First-principles data

Crystal, Symmetry, Case, Functional, Result
ZnSrB₂O₅, C2, -, HSE06, magnetic moment 0.00 Bohr magnetons per atom
AuCuTe₂Se₂, P2₁/m, -, HSE06, calculated bandgap 0.00 eV
ZrHf₂N, Cmmm, -, r2SCAN, average volume per atom 17.6 A^3/atom
Tl₅SbO₅, Cmc2₁, -, r2SCAN, modulus of rigidity 12 GPa; Young's modulus E 31 GPa
Fe3Ir, P4/mmm, -, "r²SCAN+DMFT at 600 K with a fixed double counting, paramagnetic, with an assumed rate for phonons", ρ(T = 600 K) calculated within DMFT 70 μΩ cm; thermopower at 600 K from DMFT 2.1 μV/K
(211) Ni₁₆Nb₆Si₇ G phase surface, -, nonmagnetic calculation, r2SCAN, surface energy γ 2.70 J/m²
wurtzite CdS, P63mc, "temperature: 900, bands: hse06, carriers: holes, doping: 19", strained cells' stresses (r²SCAN+rVV10), P-wave modulus (AMSET input) 84 GPa
InNi₅La, P6₃/mmc, -, r2SCAN, average volume per atom 14.8 A^3/atom
(201) CaBaSi surface, Pnma, -, r²SCAN+rVV10, surface energy γ 0.76 J/m²
(101) IrYSi surface, Pnma, -, r2SCAN, work function Φ 2.88 eV
CaMo6Se8, R-3, -, r²SCAN+rVV10, "maximum plasma frequency over all directions 1.09 eV; ħω_p,max − ħω_p,min 0.01 eV"
barium copper tin sulfide, P3₁21, -, a fit to the RPA's screening (on r²SCAN's bands), inverse screening length μ 1.23 Å⁻¹
Ac3BiO7, Cmcm, -, r2SCAN, highest principal lattice thermal conductivity (LTC) at 300 K from an r2SCAN phonon BTE calculation 3.71 W/mK
Ni₄Bi₃LaO₁₂, P1, -, r²SCAN+U, modulus of rigidity 64 GPa; Young's modulus E 167 GPa
Pt₃La₄, R-3c, -, r2SCAN, modulus of rigidity 16 GPa; Young's modulus E 44 GPa
(100) SnHgCu₂Te₂Se₂ surface, C2, -, r²SCAN+rVV10, ionization potential (IP) 4.89 eV